Computed values

silver lead fluoride (AgPbF₈) (P2/m, #10) by r²SCAN → net magnetic moment μ 0.0 Bohr magnetons per atom
VS₂Br₂ (C2/m, #12) by r2SCAN+rVV10 → net magnetic moment μ 0.0 Bohr magnetons per atom
manganese ruthenium fluoride (MnRuF₆) (R3̄, #148) by r²SCAN → net magnetic moment μ 0.4 Bohr magnetons per atom
CoSiF6 (R-3) by r2SCAN+U (remark: the magnetic order is undecided) → net magnetic moment μ 0.0 Bohr magnetons per atom
CsYMgTe₂Se (Cmcm, #63) by r2SCAN+rVV10 → net magnetic moment μ 0.0 Bohr magnetons per atom
Dy2S3 (R-3c) by r²SCAN (remark: 4f moments left out) → net magnetic moment μ 0.0 Bohr magnetons per atom
FeOF (Pca2₁, #29) by r2SCAN+rVV10 → net magnetic moment μ 0.0 Bohr magnetons per atom
EuMnSbF (P4/nmm, #129) by r²SCAN (remark: the magnetic order is undecided) → net magnetic moment μ 0.0 Bohr magnetons per atom